Simulation summary

tetragonal Co4UB4 (space group P4_2/nmc) / DFT (PBE) / density: 9.85 g/cm³ / energy above competing phases: 20 meV/atom / cohesive energy: 6.12 eV/atom / states at Fermi level: 0.88 per eV per atom [expt.: density = 9.39 g/cm³ (CeCo4B4 type, X-ray diffraction)]
LaAgOSe (space group R-3m) / r2SCAN meta-GGA / density: 6.82 g/cm³ / energy above competing phases: 73 meV/atom / cohesive energy: 5.19 eV/atom
monoclinic Na2CsBP2 (space group Cm) / r2SCAN+rVV10 / density: 2.45 g/cm³ / energy above competing phases: 62 meV/atom / cohesive energy: 3.21 eV/atom
SrMg4SiSb2 (space group R-3m) / r2SCAN meta-GGA / density: 3.53 g/cm³ / energy above competing phases: 13 meV/atom / cohesive energy: 2.95 eV/atom